ZrPtAl2 in Cmcm by r²SCAN => density of states at the Fermi level 0.32 per eV per atom
Sr6Sn2ON in Fm-3m by r2SCAN+rVV10 => density of states at the Fermi level 0.50 per eV per atom
Hf3Ni7Si4 in C2/m by r²SCAN => density of states at the Fermi level 0.62 per eV per atom
AuSe2 in Pma2 by r²SCAN => density of states at the Fermi level 0.042 per eV per atom
HfMn6Ge6 in P6/mmm by r²SCAN => density of states at the Fermi level 0.25 per eV per atom
Er2Mo3Si4 in P21/c by r²SCAN => density of states at the Fermi level 0.31 per eV per atom
FeCoAlSi in F-43m by r²SCAN => density of states at the Fermi level 0.21 per eV per atom
LiPt2 in Fd-3m by r²SCAN => density of states at the Fermi level 0.35 per eV per atom
Ta5Se2 in I4/mmm by r2SCAN+rVV10 => density of states at the Fermi level 0.59 per eV per atom
CaRh2Ga3 in P6/mmm by r²SCAN => density of states at the Fermi level 0.58 per eV per atom
La5AuGa4 in P4/mmm by r²SCAN => density of states at the Fermi level 0.68 per eV per atom
Y3WB7 in Cmcm by r²SCAN => density of states at the Fermi level 0.12 per eV per atom